{"compound": "N on O's site near the interface of amorphous Al2O3 on amorphous InGaZnO4", "system": "2.5 Å into the amorphous InGaZnO4 from interface 1", "method": "r²SCAN", "remark": "one site in one model; a metastable level in HSE06; the glass itself may hold the carrier; the same calculation in HSE06 missed its lab check", "(0/-1) charge transition level above the VBM of amorphous InGaZnO4 [eV]": 0.87}
{"compound": "V_O + 2 H near the amorphous SiO2/amorphous InGaZnO4 interface, model 2", "system": "in the amorphous InGaZnO4, 3.2 Å away from interface 1", "method": "HSE", "remark": "one site in one model; a metastable level; the glass itself may hold the carrier; the passivant doesn't stay bonded at the defect; includes a wider rearrangement of the stack; an unsure charge correction; this method missed its lab check", "(+3/+2) charge transition level above the VBM of amorphous InGaZnO4 [eV]": 1.84}